DFT (PBE) gives Ni$_6$FeOs in C2/m (biaxially strained by +1.5% in the (001) plane) a longest center-to-vertex distance in the Os coordination polyhedron of 2.573 Å and a (001) out-of-plane strain of -1.431 %.
DFT (PBE) predicts that marcasite-type OsP$_2$ in Pnnm (-0.8% uniaxial strain parallel to [010]) has a longest center-to-vertex distance in the Os coordination polyhedron of 2.396 Å and a mean lateral strain ε$_{lat}$ of 0.148 %.
rVV10 gives IrOsS$_4$ in P2/m (pressurized to 1.5 GPa) a longest center-to-vertex distance in the Os coordination polyhedron of 2.400 Å and a relative volume variation of -2.338 %.